DFT results

1. KIr2B2 (I4/mmm, #139): r²SCAN+rVV10 V/N 17.9 Å^3/atom
2. Ba3Pd2 (P63/mmc, #194): GGA-PBEsol bulk modulus K 29 GPa